Q: What does TPSSh give for Cd3 K3 Na3 Pb1 S12 Sn2 (C2) (remark: doubtful: it includes the strain energy of another functional's geometry)?
A: The KNaCdSnS$_{4}$–KNaCdPbS$_{4}$ mixing energy (I$\bar{4}$ endmembers as reference) is 0.097 meV per atom.